Calculated properties

Crystal & System & Theory & Result \\
\hline
non-polar orthorhombic (Pbcn) HfO2 with Zr on 50% of the cation sites, with the dopants filling adjacent cation planes in turn, normal to the polar phase's c axis & no external stress, supercell composition Hf16Zr16O64 & r2SCAN+rVV10 & effective number of nearest neighbors of Zr 5.8; average first-shell bond length of Zr 2.095 Å; effective number of nearest neighbors of Hf 5.8; average first-shell bond length of Hf 2.082 Å; effective number of nearest neighbors of O 2.9; average first-shell bond length of O 2.088 Å \\
monoclinic polymorph of ZrO2 (space group P21/c) & pinned to the (001) surface mesh of the polar phase at 0% biaxial strain, own lowest-energy film orientation & r2SCAN+rVV10 & effective number of nearest neighbors of Zr 6.7; average first-shell bond length of Zr 2.141 Å; effective number of nearest neighbors of O 3.4; average first-shell bond length of O 2.141 Å \\